Simulation summary

crystal; symmetry; theory; result
kesterite-type CZGeSe; -; r²SCAN; elastic stiffness constant C16 0.4 GPa
MgZn2S3; Imm2; r²SCAN; "elastic stiffness constant C44 41.1 GPa; elastic stiffness constant C55 40.3 GPa; elastic stiffness constant C66 16.7 GPa"
ordered W0.875Mo0.125Se2; P-6m2, No. 187; r2SCAN+rVV10 and r2SCAN; "elastic stiffness constant C11 201 GPa; elastic stiffness constant C12 42.8 GPa; elastic stiffness constant C13 11.0 GPa; elastic stiffness constant C33 48.3 GPa; elastic stiffness constant C44 16.1 GPa"
LaY3Sc4O12; Pm, No. 6; r²SCAN; "elastic stiffness constant C11 298 GPa; elastic stiffness constant C12 114 GPa; elastic stiffness constant C13 128 GPa; elastic stiffness constant C22 247 GPa; elastic stiffness constant C23 120 GPa; elastic stiffness constant C33 324 GPa"
BaBi2Ga2O7; C2; r²SCAN; "elastic stiffness constant C11 105 GPa; elastic stiffness constant C12 49.7 GPa; elastic stiffness constant C13 23.9 GPa; elastic stiffness constant C22 75.8 GPa; elastic stiffness constant C23 11.1 GPa; elastic stiffness constant C33 49.0 GPa"
ordered ZrSe1.5S0.5; Pmn2_1, No. 31; r2SCAN+rVV10 and r2SCAN; "elastic stiffness constant C11 121 GPa; elastic stiffness constant C12 25.8 GPa; elastic stiffness constant C13 8.8 GPa; elastic stiffness constant C22 120 GPa; elastic stiffness constant C23 8.9 GPa; elastic stiffness constant C33 34.3 GPa"
AsP5; Cm, No. 8; r2SCAN+rVV10 and r2SCAN; "elastic stiffness constant C11 42.1 GPa; elastic stiffness constant C12 8.2 GPa; elastic stiffness constant C13 3.1 GPa; elastic stiffness constant C22 182 GPa; elastic stiffness constant C23 34.1 GPa; elastic stiffness constant C33 54.9 GPa"
ErPdSb; F-43m; r²SCAN; "elastic stiffness constant C11 160 GPa; elastic stiffness constant C12 71.1 GPa; elastic stiffness constant C44 54.2 GPa"
MgFe2PdO6; R3, No. 146; r2SCAN+U and HSE06; "elastic stiffness constant C11 326 GPa; elastic stiffness constant C12 152 GPa; elastic stiffness constant C13 142 GPa; elastic stiffness constant C33 289 GPa; elastic stiffness constant C44 99.0 GPa; elastic stiffness constant C14 2.2 GPa"
MgInGaTe4; I-4; r2SCAN+rVV10 and r2SCAN; "elastic stiffness constant C11 43.2 GPa; elastic stiffness constant C12 23.2 GPa; elastic stiffness constant C13 23.8 GPa; elastic stiffness constant C33 43.3 GPa; elastic stiffness constant C44 22.7 GPa; elastic stiffness constant C66 23.1 GPa"
Mg3In2Se6; R3, No. 146; r2SCAN+rVV10 and r2SCAN; "elastic stiffness constant C11 53.5 GPa; elastic stiffness constant C12 26.6 GPa; elastic stiffness constant C13 21.3 GPa; elastic stiffness constant C33 67.8 GPa; elastic stiffness constant C44 14.5 GPa; elastic stiffness constant C14 -0.1 GPa"
CaGe4O9; C2, No. 5; r²SCAN; "elastic stiffness constant C44 61.6 GPa; elastic stiffness constant C55 73.0 GPa; elastic stiffness constant C66 39.4 GPa; elastic stiffness constant C15 -10.4 GPa; elastic stiffness constant C25 -14.4 GPa; elastic stiffness constant C35 -22.6 GPa"
TiRuAl2; F-43m, No. 216; r²SCAN; "elastic stiffness constant C11 203 GPa; elastic stiffness constant C12 160 GPa; elastic stiffness constant C44 125 GPa"
RuOF3; P2_12_12_1, No. 19; r2SCAN and HSE06; "elastic stiffness constant C11 43.7 GPa; elastic stiffness constant C12 23.8 GPa; elastic stiffness constant C13 8.0 GPa; elastic stiffness constant C22 132 GPa; elastic stiffness constant C23 36.2 GPa; elastic stiffness constant C33 85.8 GPa"
Ga2SiS; I-42d; r²SCAN; "elastic stiffness constant C11 104 GPa; elastic stiffness constant C12 54.7 GPa; elastic stiffness constant C13 48.3 GPa; elastic stiffness constant C33 110 GPa; elastic stiffness constant C44 51.4 GPa; elastic stiffness constant C66 56.2 GPa"
Zr2FePtBi2; I-42d, No. 122; r²SCAN; "elastic stiffness constant C11 221 GPa; elastic stiffness constant C12 89.5 GPa; elastic stiffness constant C13 83.0 GPa; elastic stiffness constant C33 225 GPa; elastic stiffness constant C44 52.9 GPa; elastic stiffness constant C66 43.1 GPa"